DFT results

LAK run on ZrTi2O (space group Cmmm), r2SCAN structure, axes c < a < b finished: product ρλ of resistivity and mean free path (constant mean free path, along a) = 11.3 ×10⁻¹⁶ Ω m², product ρλ of resistivity and mean free path (constant mean free path, along b) = 14.8 ×10⁻¹⁶ Ω m², product ρλ of resistivity and mean free path (constant mean free path, along c) = 22.8 ×10⁻¹⁶ Ω m², product ρλ of resistivity and mean free path (constant mean free path, from the conductivity's mean over directions) = 15.0 ×10⁻¹⁶ Ω m²
r²SCAN+SOC run on BaPt (space group P63/mmc), r2SCAN-relaxed structure finished: product ρλ of resistivity and mean free path (constant mean free path, along a) = 56.2 ×10⁻¹⁶ Ω m², product ρλ of resistivity and mean free path (constant mean free path, along c) = 52.1 ×10⁻¹⁶ Ω m², product ρλ of resistivity and mean free path (constant mean free path, from the conductivity's mean over directions) = 54.8 ×10⁻¹⁶ Ω m²
r²SCAN run on Zr5SiSb3 (space group P63/mcm), r2SCAN structure finished: product ρλ of resistivity and mean free path (constant mean free path, along a) = 35.7 ×10⁻¹⁶ Ω m², product ρλ of resistivity and mean free path (constant mean free path, along c) = 20.5 ×10⁻¹⁶ Ω m², product ρλ of resistivity and mean free path (constant mean free path, from the conductivity's mean over directions) = 28.6 ×10⁻¹⁶ Ω m²
GGA-PBEsol run on HfCuSi2 (space group P4/nmm), r2SCAN-relaxed structure finished: product ρλ of resistivity and mean free path (constant mean free path, along a) = 13.1 ×10⁻¹⁶ Ω m², product ρλ of resistivity and mean free path (constant mean free path, along c) = 20.6 ×10⁻¹⁶ Ω m², product ρλ of resistivity and mean free path (constant mean free path, from the conductivity's mean over directions) = 14.9 ×10⁻¹⁶ Ω m²
GGA-PBEsol run on Li5Tl2 (space group R-3m), r2SCAN-relaxed structure finished: product ρλ of resistivity and mean free path (constant mean free path, along a) = 12.7 ×10⁻¹⁶ Ω m², product ρλ of resistivity and mean free path (constant mean free path, along c) = 12.3 ×10⁻¹⁶ Ω m², product ρλ of resistivity and mean free path (constant mean free path, from the conductivity's mean over directions) = 12.6 ×10⁻¹⁶ Ω m²
LAK run on La3Pt4 (space group R-3), r2SCAN-relaxed structure finished: product ρλ of resistivity and mean free path (constant mean free path, along a) = 37.8 ×10⁻¹⁶ Ω m², product ρλ of resistivity and mean free path (constant mean free path, along c) = 21.5 ×10⁻¹⁶ Ω m², product ρλ of resistivity and mean free path (constant mean free path, from the conductivity's mean over directions) = 30.2 ×10⁻¹⁶ Ω m²
r²SCAN+SOC run on TiRuSi (space group Ima2), r2SCAN structure, axes c < a < b finished: product ρλ of resistivity and mean free path (constant mean free path, along a) = 18.9 ×10⁻¹⁶ Ω m², product ρλ of resistivity and mean free path (constant mean free path, along b) = 68.0 ×10⁻¹⁶ Ω m², product ρλ of resistivity and mean free path (constant mean free path, along c) = 54.4 ×10⁻¹⁶ Ω m², product ρλ of resistivity and mean free path (constant mean free path, from the conductivity's mean over directions) = 34.9 ×10⁻¹⁶ Ω m²
GGA-PBEsol run on Pd2Zn (space group Pnma), r²SCAN meta-GGA geometry, axes labelled c, a, b from longest to shortest finished: product ρλ of resistivity and mean free path (constant mean free path, along a) = 14.0 ×10⁻¹⁶ Ω m², product ρλ of resistivity and mean free path (constant mean free path, along b) = 26.9 ×10⁻¹⁶ Ω m², product ρλ of resistivity and mean free path (constant mean free path, along c) = 14.8 ×10⁻¹⁶ Ω m², product ρλ of resistivity and mean free path (constant mean free path, from the conductivity's mean over directions) = 17.0 ×10⁻¹⁶ Ω m²
HSE run on Li4Ba3Sn8 (space group C2/m), r2SCAN-relaxed structure, b < c < a finished: product ρλ of resistivity and mean free path (constant mean free path, from the conductivity's mean over directions) = 102 ×10⁻¹⁶ Ω m²
r²SCAN run on SnMo6Se8 Chevrel phase, r2SCAN-relaxed structure finished: product ρλ of resistivity and mean free path (constant mean free path, along a) = 69.7 ×10⁻¹⁶ Ω m², product ρλ of resistivity and mean free path (constant mean free path, along c) = 45.0 ×10⁻¹⁶ Ω m², product ρλ of resistivity and mean free path (constant mean free path, from the conductivity's mean over directions) = 58.9 ×10⁻¹⁶ Ω m²
GGA-PBEsol run on BaIrIn4 (space group Pmma), r2SCAN-relaxed structure, b < c < a finished: product ρλ of resistivity and mean free path (constant mean free path, along a) = 28.6 ×10⁻¹⁶ Ω m², product ρλ of resistivity and mean free path (constant mean free path, along b) = 20.8 ×10⁻¹⁶ Ω m², product ρλ of resistivity and mean free path (constant mean free path, along c) = 39.6 ×10⁻¹⁶ Ω m², product ρλ of resistivity and mean free path (constant mean free path, from the conductivity's mean over directions) = 27.7 ×10⁻¹⁶ Ω m²
GGA-PBEsol run on alpha′-Ag3In (space group Pm-3m) (remark: not checked against measurements) finished: product ρλ of resistivity and mean free path (constant mean free path) = 9.00 ×10⁻¹⁶ Ω m²